DFT results

Task: estimate the r2SCAN+rVV10 result for Cs3TeCl in P63/mmc.
Answer: volume 43.4 Å³/atom

Task: estimate the r²SCAN result for RaPt in Fm-3m.
Answer: volume 35.0 Å³/atom

Q: What does r²SCAN give for Pb2IF3 in C2?
A: The volume is 22.6 Å³/atom.

Q: What does r²SCAN give for BaGaSn2 in P4/nmm?
A: The volume is 31.5 Å³/atom.

Q: What does r2SCAN+rVV10 give for SnPSeS2 in Pc?
A: The volume is 24.3 Å³/atom.

Q: What does r²SCAN give for Li5Be4N3 in R-3m?
A: The volume is 10.9 Å³/atom.

Q: What does r²SCAN give for TbAuGe in P6_3mc?
A: The volume is 20.9 Å³/atom.

Task: estimate the r²SCAN result for NaPbVO4 in P-1.
Answer: volume 14.6 Å³/atom